DFT results

Within DFT (PBEsol), the Al3InAs4-on-Al3GaAs2Sb2 stack (Al3GaAs2Sb2 strain +1%, anion-first sequence) is found to have a magnitude of ε_barrier of 3.29 %. In2GaAlO6 (Pm, No. 6) was studied in r2SCAN meta-GGA, where its calculated minimum direct band gap equals 2.69 eV. PrNiAs2 (P42/mmc) was studied in DFT (PBEsol), where its mass density equals 7.44 g/cm³ and its total DOS at the Fermi energy equals 0.38 per eV per atom. LiInSiO4 (Pnma) was studied in r2SCAN+rVV10, where its calculated band gap Eg equals 4.02 eV.